Computed values

Crystal; Symmetry; Functional; F_vib(50 K) [meV/atom]; F_vib(100 K) [meV/atom]; F_vib(200 K) [meV/atom]; F_vib(298 K) [meV/atom]; F_vib(600 K) [meV/atom]; F_vib(1000 K) [meV/atom]
monoclinic silicon monoarsenide; -; r²SCAN+rVV10; 47; 44; 30; 7; -103; -306
TiRuIrGa; F-43m, no. 216; r2SCAN meta-GGA; 36; 34; 19; -6; -125; -341
inverse spinel MgGa2O4; Imma; r2SCAN meta-GGA; 75; 74; 68; 56; -17; -167
Rb2NaAlAs2; Ibam, no. 72; r²SCAN+rVV10; 26; 20; -4; -40; -191; -452
SrNiTeO6; P312; r²SCAN+U; 74; 73; 65; 50; -30; -189
BiIn2SbTe4; P2/m, no. 10; r²SCAN+rVV10; 12; 2; -34; -82; -273; -588
K2CaMgSb2; P-4m2; r²SCAN+rVV10; 22; 16; -10; -47; -205; -474
copper indium ditelluride; Pmn21, no. 31; r²SCAN+rVV10; 20; 12; -16; -57; -225; -507
BaAsS3; P21/c, no. 14; r²SCAN+rVV10; 35; 30; 10; -20; -155; -392
ordered Mg0.75Cd0.25O; Pmn21, no. 31; r2SCAN meta-GGA; 68; 67; 59; 44; -38; -201
2H-silver iron oxide; -; r²SCAN+U; 57; 54; 42; 23; -76; -264
AgRuO3; R-3; r2SCAN meta-GGA; 58; 55; 43; 22; -79; -269
Cs6OCl4; R-3c, no. 167; r²SCAN+rVV10; 15; 5; -29; -75; -261; -568
NiIn2GeO6; R3, no. 146; r²SCAN+U; 67; 66; 58; 43; -40; -205
Sr2GaNbO6; C2/m; r2SCAN meta-GGA; 59; 58; 47; 28; -67; -249
ordered Mg0.5Cd0.5SnAs2; I-4, no. 82; r²SCAN+rVV10; 28; 23; 1; -32; -177; -429
Bi2ZnSnO6; P21/c, no. 14; r2SCAN meta-GGA; 50; 47; 33; 10; -99; -301
BiPtSe; P213, no. 198; r2SCAN meta-GGA; 20; 13; -14; -52; -216; -492
Ca2CrSbO6; P21/m; r²SCAN+U; 67; 66; 58; 44; -38; -202
TiFeIrGa; F-43m; r2SCAN meta-GGA; 38; 36; 22; -2; -117; -329
heidornite (Na2Ca3B5O8(SO4)2(OH)2Cl); -; r2SCAN meta-GGA; 112; 111; 103; 90; 20; -121
Sr3Mn2O6; R-3c; r²SCAN+U; 56; 54; 44; 26; -69; -252
BaAu2S2; I41/amd, no. 141; r²SCAN+rVV10; 26; 17; -12; -52; -217; -495
MgB4O7; Cmcm; r2SCAN meta-GGA; 125; 124; 122; 116; 73; -31